First-principles data

We ran optB88-vdW//r2SCAN+rVV10 on the reaction HfCp(NMe2)3 → Hf(NMe2)3* + C5H5* (HfCp(NMe2)3 = (cyclopentadienyl)tris(dimethylamido)hafnium) on bare C54 TiSi2(001) surface (simulation cell cross-section 1.57 nm²) (remark: not checked against measurements; other bonds change too; the slab has a lower form) and found that its reaction energy to the adsorbed products, relative to the separated reactants is -2.32 eV.
When the reaction cyclo[CCHCHCHCHCH]* → cyclo[CCCHCHCHCH]* + H* on Si-terminated hexagonal MoSi2(10-11) is calculated with r2SCAN+rVV10//rev-vdW-DF2 (remark: not checked against measurements), the reaction energy with each species adsorbed separately is -0.58 eV.
When the reaction CF3CHCHC(CF3)O* → CF3CCHC(CF3)O* + H* on Al-terminated θ-CuAl2(001) is calculated with optB88-vdW//rev-vdW-DF2 (remark: not checked against measurements; the surface itself rearranges), the reaction energy with each species adsorbed separately is 0.64 eV.
We ran rev-vdW-DF2//r2SCAN+rVV10 on the reaction C (second layer) + Si (top layer) → C (top layer) + Si (second layer) (direct exchange between the top two layers; the two bonded atoms swap places directly, with no adatom or vacancy to help) on clean Si(001)-2×1 (2.36 nm² cell) (remark: not checked against measurements; a bare dimer is flat rather than buckled in some state) and found that its reaction energy (negative = exothermic) is -0.39 eV and its reaction energy to the product, at the best site found is -0.50 eV.
When cleavage of adsorbed cyclo[CH(SiH3)CHCHCHCH] into adsorbed cyclopentadienyl and adsorbed SiH3 on the mixed Ni/Si-terminated NiSi(111) surface is calculated with rev-vdW-DF2 (remark: not checked against measurements), the reaction energy with each species adsorbed separately is -0.78 eV.
We ran r2SCAN+rVV10//rev-vdW-DF2 on the elementary step CH3NH* → CH3* + NH* on TiN(100) with mixed N/Ti termination (remark: not checked against measurements) and found that its reaction energy with each species adsorbed separately is 0.50 eV.
We ran rev-vdW-DF2 on *CHC → *C2 + *H over Ir(211) (remark: not checked against measurements) and found that its reaction energy with each species adsorbed separately is 0.20 eV.
We ran RPBE//rev-vdW-DF2 on the reaction SiN* → N* + Si* on Si-terminated MnP-type RhSi(011) (axes b < a < c) (remark: not checked against measurements) and found that its reaction energy with each species adsorbed separately is 0.65 eV.